Q: What does r2SCAN ΔSCF on r2SCAN+rVV10 geometries give for a surface Hf atom (bonded to 5 O, and to Cl of the adsorbate; 0.8 Å below the adsorbate-free surface's top heavy atom; Hf-O 1.93 to 2.33 Å, Hf-adsorbate Cl 2.77 Å; one of 2 alike) beside reacted BCl3 (split into BCl2 (on Hf and O) and Cl (on Hf)) on clean monoclinic HfO2(001) slab (coverage 0.95 per nm²) (remark: its lab check passed, but had no case like this; the surface is metastable, as it has a lower form; its calibration, in a metal, may not carry over; other products may be lower; less sure for a transition metal in a compound)?
A: The Hf 4f7/2 binding energy (referenced to the vacuum level of the adsorbate-free surface, calibrated to one measured line) is 22.40 eV.